Simulation summary

| Crystal | System | Theory | Remark | Result |
|---|---|---|---|---|
| β-Si3N4(0001) surface with 6.0 NH2 and 6.0 NH groups per nm² | etch step (*N)2SiF2 + HF(g) + NH3(g) → (*N)SiF3 + *NH + NH3(g) (HF breaking the Si-N back bond, with NH3 as the proton's relay; once the site has reacted with 1 HF; the site also has a dative bond to *NH2), 1.50 nm² cell | ωB97M-V//r2SCAN+rVV10 | not checked against measurements | initial-state coadsorption energy E_coads for both molecules (negative values indicate binding) -1.30 eV; reaction energy from the separated reactants to the separated products -0.71 eV; ΔE_rxn (separated reactants → adsorbed products, before desorption) -1.08 eV |
| α-cristobalite SiO2(101) with 4.9 single silanols per nm² | reaction O-H* + GeCl4 + NH3 → O-GeCl3* + NH3·HCl (first ligand exchange), 1.63 nm² cell | rev-vdW-DF2//r2SCAN+rVV10 | not checked against measurements | binding energy of both co-adsorbed molecules before reaction, negative if bound -1.17 eV; energy of the adsorbed products relative to the separated reactants, prior to desorption -1.58 eV |